crystal & symmetry & case & theory & remark & result \\
\hline
In2GaN3 & P-3m1 & (11-20) surface, 9.6 Å film & SevenNet-0 (machine-learned potential) & doubtful: the cells may differ in a second way, such as a distortion that only some of them made, so their differences needn't come from the stated change & surface energy per unit area 0.93 J m-2 \\
monoclinic Mg₂V₃O₈ & C2/m, monoclinic & - & r²SCAN & - & cell volume per atom 10.3 Å³ per atom \\